Simulation summary

We ran r2SCAN on Ce2Co3Ge5 in Ibam and found that its magnetic moment is 0.01 μB per atom.
When Tl$_{2}$Mn$_{2}$AsS$_{6}$ in C2/m is calculated with r2SCAN, the magnetic moment is 0.64 μB per atom.
When the vanadium selenide VSe$_{2}$ in Fmm2 is calculated with r²SCAN+rVV10, the magnetic moment is 0.00 μB per atom.
When the rubidium gadolinium telluride RbGdTe$_{2}$ in R-3m is calculated with r²SCAN+rVV10, the magnetic moment is 0.00 μB per atom.
When the manganese copper phosphide MnCuP in Pnma is calculated with r2SCAN, the magnetic moment is 0.00 μB per atom.
We ran r2SCAN on intermetallic La$_{8}$FeRh$_{2}$ in C2/m and found that its magnetic moment is 0.00 μB per atom.
When intermetallic Fe$_{6}$CoRh in P4/mmm is calculated with r2SCAN, the magnetic moment is 2.41 μB per atom.
When the sodium iron aluminum oxide Na$_{2}$FeAlO$_{4}$ in P2/m is calculated with r²SCAN+U, the magnetic moment is 0.00 μB per atom.
When spinel MnO$_{2}$ is calculated with r²SCAN+U, the magnetic moment is 1.00 μB per atom.
When intermetallic Sc$_{6}$PtSn$_{2}$ in P-62m is calculated with r2SCAN, the magnetic moment is 0.39 μB per atom.
When the barium silver copper chloride BaAgCu$_{2}$Cl$_{6}$ in P-1 is calculated with r²SCAN+rVV10, the magnetic moment is 0.10 μB per atom.
We ran r²SCAN+U on Cs4NaPu3O12 in I4/m and found that its magnetic moment is 0.25 μB per atom.